First-principles data

crystal	symmetry	system	method	density of states within about 0.2 eV of the Fermi energy [states/eV per atom]
CoCu3In6	P3m1	(11-20) surface plane, 6.7 Å thin film	PBEsol	0.565